Calculated properties

Calculations on neutral antisite sulfur on the tungsten sublattice in ordered Mo0.5W0.5S0.5Se1.5 (P3m1) (vs. pure elements, 24 atoms/cell) with SevenNet-l3i5+D3(BJ) (machine-learned potential) yield a defect formation energy of 4.46 eV.
With DFT (LDA), we obtain for a neutral Cd vacancy in CdO (F-43m) (32-atom cell, O-rich) (remark: doubtful: it includes the strain energy of another functional's geometry) a defect formation energy of 3.22 eV.
Calculations on a neutral magnesium-site vacancy (site 6 of 7) in CaMg14Mn (Amm2) (vs. pure elements, 32 atoms/cell) with DFT (PBEsol) yield a defect formation energy of 0.67 eV.
Calculations on a neutral Ti vacancy in TiMoSe4 (P-6m2) (24-atom cell, from the pure elements) with DFT (LDA) yield a defect formation energy of 4.82 eV.
With DFT (PBEsol), we obtain for neutral antisite germanium on the silicon sublattice (site 1 of 7) in ordered Ge0.125Si0.875 (C2/m) (32-atom cell, Ge-rich growth conditions) a defect formation energy of 0.06 eV.
With PBE+D3, we obtain for a neutral nitrogen-site vacancy (site 5 of 6) in InGaAl4N6 (Cm) (vs. pure elements, 36 atoms/cell) (remark: doubtful: it includes the strain energy of another functional's geometry) a defect formation energy of 3.10 eV.
With SevenNet-l3i5 (machine-learned potential), we obtain for neutral antisite molybdenum on the selenium sublattice (site 1 of 7) in ordered NbMoS0.5Se3.5 (P3m1) (vs. pure elements, 36 atoms/cell) (remark: doubtful: it includes the strain energy of another functional's geometry) a defect formation energy of 3.87 eV.
With SevenNet-0 (machine-learned potential), we obtain for a neutral O vacancy (5-fold site) in K3TaO8 (I-42m) (24-atom cell, from the pure elements) a defect formation energy of -0.26 eV.